Formula & Space group & Case & Functional & Result \\
\hline
dichromium nitride & P$\bar{3}$1m & - & r²SCAN & largest atomic moment 2.17 μB; magnetisation 0.00 T; size of the spin polarisation at Fermi level 0.0 %; lead of parallel spins over the best other order -143 meV per magnetic atom \\
Sc$_{2}$Ir$_{3}$Si & P6$_{3}$/mmc & (10$\bar{1}$2) surface plane & RPBE & adsorption energy of C by RPBE 1.99 eV \\
NaAlS2 & R-3m & - & r²SCAN & net magnetic moment 0.0 μB per atom \\
cesium tungstate & Pnma & - & DD-r²SCANH with spin-orbit coupling & theoretical band gap 8.5 eV \\